Computed values

When the (100) face of BeCd2SeTe2 (space group Imm2) (film 8.4 angstroms in thickness) is calculated with SCAN, the CBM depth below vacuum is 3.68 eV.

We ran HISS on a two-dimensional crystal of GeO (space group Pmn2_1) (layer count 1) and found that its CBM depth below vacuum is 2.56 eV.